tetragonal Rh2La2AsPO2 (P4mm, tetragonal) was studied in HSE06, where its theoretical VBM–CBM gap equals 0.0 eV.
monoclinic Ti3Ba2S8 (C2/m, monoclinic) was studied in r2SCAN+rVV10, where its theoretical VBM–CBM gap equals 0.9 eV.
Within HSE06, rhombohedral Fe3MgC (R-3m, rhombohedral) is found to have a theoretical VBM–CBM gap of 0.0 eV.
Within HSE06, trigonal ordered Rb1.5K0.5TcO4 (P-3m1, trigonal) is found to have a theoretical VBM–CBM gap of 1.5 eV.
Within GW (G₀W₀@r2SCAN), orthorhombic WMg2O5 (Cmcm, orthorhombic) is found to have a theoretical VBM–CBM gap of 4.7 eV.
Fr2TiTe3O12 (R-3m) was studied in HSE06, where its theoretical VBM–CBM gap equals 3.3 eV.
Within HSE06, monoclinic RhY4Te3 (P2/c, monoclinic) is found to have a theoretical VBM–CBM gap of 0.0 eV.
monoclinic GaBiTe3 (P21/m, monoclinic) was studied in HSE06, where its theoretical VBM–CBM gap equals 0.4 eV.
monoclinic CoFe5 (P2/m, monoclinic) was studied in r2SCAN, where its theoretical VBM–CBM gap equals 0.0 eV.
monoclinic AuPd2AgO4 (P2/m, monoclinic) was studied in r2SCAN, where its theoretical VBM–CBM gap equals 0.0 eV.
Within HSE06, triclinic C13H15ClO7 (P1, triclinic) is found to have a theoretical VBM–CBM gap of 3.1 eV.
monoclinic ordered AgGaSe1.5S0.5 (C2, monoclinic) was studied in HSE06, where its theoretical VBM–CBM gap equals 1.6 eV.